MgS (magnesium sulfide) in R3m, rhombohedral | r2SCAN | S 3p orbital occupancy per atom 5.5 | occupied S 3p band center relative to the valence band maximum -1.30 eV
Ag3Au6Ge in P2_1/m, monoclinic | r2SCAN | Ge 4p orbital occupancy per atom 2.8 | Ge 4p-band center vs. E_F (occupied states) -4.01 eV
Mg2GeO4 (magnesium orthogermanate) in Fd-3m, cubic | r2SCAN | Ge 4s orbital occupancy per atom 0.5 | occupied Ge 4s band center relative to the valence band maximum -6.79 eV | Ge 4p orbital occupancy per atom 1.0 | occupied Ge 4p band center relative to the valence band maximum -3.80 eV | O 2p orbital occupancy per atom 5.3 | occupied O 2p band center relative to the valence band maximum -1.99 eV
SrMgAsF in P4/nmm, tetragonal | r2SCAN | As 4s orbital occupancy per atom 1.8 | occupied As 4s band center relative to the valence band maximum -9.70 eV | As 4p orbital occupancy per atom 5.0 | occupied As 4p band center relative to the valence band maximum -1.48 eV | F 2p orbital occupancy per atom 5.8 | occupied F 2p band center relative to the valence band maximum -5.58 eV
Li2PoBr6 in P-31m | r2SCAN+rVV10 | Po 6p orbital occupancy per atom 2.7 | Br 4p orbital occupancy per atom 5.4 | occupied Br 4p band center relative to the valence band maximum -1.30 eV
LaMoB4 in Pbam, orthorhombic | r2SCAN | La 5d orbital occupancy per atom 2.0 | occupied La 5d band center relative to the valence band maximum -3.41 eV | La 4f orbital occupancy per atom 0.2 | occupied La 4f band center relative to the valence band maximum -2.09 eV | Mo 4d orbital occupancy per atom 4.9 | occupied Mo 4d band center relative to the valence band maximum -2.71 eV
Ag9Ge2O8I in C2/m, monoclinic | r2SCAN | O 2p orbital occupancy per atom 5.1 | O 2p-band center vs. E_F (occupied states) -3.85 eV | I 5p orbital occupancy per atom 5.5 | I 5p-band center vs. E_F (occupied states) -1.92 eV
LaIr4Zn in P-6m2, hexagonal | r2SCAN | Zn 3d orbital occupancy per atom 9.9 | Zn 3d-band center vs. E_F (occupied states) -7.54 eV
C11H16Cl2N2OPdS in P-1, triclinic | r2SCAN+rVV10 | Cl 3p orbital occupancy per atom 5.5 | occupied Cl 3p band center relative to the valence band maximum -1.62 eV
YSc5 in Cm, monoclinic | r2SCAN | Y 4d orbital occupancy per atom 2.3 | Y 4d-band center vs. E_F (occupied states) -1.13 eV | Sc 3d orbital occupancy per atom 1.8 | Sc 3d-band center vs. E_F (occupied states) -0.93 eV
PdRh5Te8 in F-43m | r2SCAN | Pd 4d orbital occupancy per atom 9.3 | Pd 4d-band center vs. E_F (occupied states) -2.86 eV | Rh 4d orbital occupancy per atom 8.4 | Rh 4d-band center vs. E_F (occupied states) -2.58 eV | Te 5s orbital occupancy per atom 1.8 | Te 5s-band center vs. E_F (occupied states) -11.75 eV
C9H6N2S in P-1, triclinic | r2SCAN+rVV10 | S 3p orbital occupancy per atom 3.8 | occupied S 3p band center relative to the valence band maximum -3.36 eV
CaNi2RhGa4 in R-3m, rhombohedral | r2SCAN | Ni 3d orbital occupancy per atom 8.9 | Ni 3d-band center vs. E_F (occupied states) -1.97 eV | Rh 4d orbital occupancy per atom 8.4 | Rh 4d-band center vs. E_F (occupied states) -3.07 eV | Ga 4s orbital occupancy per atom 1.2 | Ga 4s-band center vs. E_F (occupied states) -6.71 eV
MnNi3Ga2 in P4/mmm, tetragonal | r2SCAN | Mn 3d orbital occupancy per atom 5.6 | Mn 3d-band center vs. E_F (occupied states) -2.96 eV | Ni 3d orbital occupancy per atom 8.9 | Ni 3d-band center vs. E_F (occupied states) -2.27 eV | Ga 4s orbital occupancy per atom 1.1 | Ga 4s-band center vs. E_F (occupied states) -7.76 eV
Ba2Au3ZnGe4 in P-4m2 | r2SCAN | Ge 4s orbital occupancy per atom 1.7 | Ge 4s-band center vs. E_F (occupied states) -8.27 eV | Ge 4p orbital occupancy per atom 3.3 | Ge 4p-band center vs. E_F (occupied states) -2.85 eV
Y5ScAg6 in Cmmm, orthorhombic | r2SCAN | Y 4d orbital occupancy per atom 2.2 | Y 4d-band center vs. E_F (occupied states) -1.92 eV | Sc 3d orbital occupancy per atom 1.7 | Sc 3d-band center vs. E_F (occupied states) -1.58 eV | Ag 4d orbital occupancy per atom 9.7 | Ag 4d-band center vs. E_F (occupied states) -5.24 eV